Simulation summary

monoclinic Sc3CoBC3 (Cm) by PBEsol (remark: doubtful: it includes the strain energy of another functional's geometry) → E_f -0.5 eV/atom
hexagonal ordered W0.25Mo0.75Te2 (P-6m2) by HSE06 → theoretical Eg 1.1 eV
monoclinic FeSbTe4 (P2/m), +1.8% [010]/[001] shear strain by PBE → average DOS within approximately ±0.2 eV of the Fermi level 0.565 states/eV per atom
orthorhombic TiVO4 (Cmmm), in the TiNbO4 lattice by PBEsol → average DOS within approximately ±0.2 eV of the Fermi level 0.506 states/eV per atom, spin polarisation of the electronic states near the Fermi level 99.74 %, maximum local spin moment 0.789 Bohr magnetons
tetragonal MoFe2Al (I4/mmm), biaxial ε∥ = -1.5%, (001) plane by PBE → V/N 12 Å³ per atom
cubic ReNi2Si (Fm-3m), in the MnNi2Si lattice by rSCAN (remark: doubtful) → maximum local spin moment 0.710 Bohr magnetons
Bi (Fm-3m) by PBE → average nearest-neighbor distance ⟨dNN⟩ 3.554 Å, a-axis length 5.025 Å, average of the 12 shortest interatomic distances from the Bi site 3.554 Å
tetragonal Pb2SnTiO6 (P4/mmm) by PBE (remark: doubtful) → electron effective mass 0.76 m_0
monoclinic ZrTiSiGe (Pm), 9 GPa by MACE-MPA-0 (machine-learned potential) → V/N 16 Å³ per atom
cubic IrSi2 (Fm-3m), +1.2% uniaxial deformation along [001] by PET-OMAD-S (machine-learned potential) → lowest q = 0 optical phonon frequency ν_opt (minus sign if imaginary) 261.2 cm⁻¹
cubic Zr3Ag (Pm-3m), biaxial ε∥ = -1.5%, (001) plane by MACE-MPA-0 (machine-learned potential) → lowest q = 0 optical phonon frequency ν_opt (minus sign if imaginary) 96.37 cm⁻¹
tetragonal ScLuAl2O6 (I-42m) by LDA → E_f -3.5 eV/atom